## RbAlH2F2 (P4/mmm)
r2SCAN+rVV10 results
volume: 13.2 Å³/atom

## NaBi2H2I (P-3m1)
DFT (LDA) results
density: 6.03 g/cm³
states at Fermi level: 0.02 per eV per atom

## LiBa2GaO4 (Cmc21)
DFT-r2SCAN results
density: 5.57 g/cm³
energy above competing phases: 25 meV/atom
cohesive energy: 5.01 eV/atom

## Lu3ScTe6 (C2/m)
DFT-r2SCAN results
formation energy: -1.52 eV/atom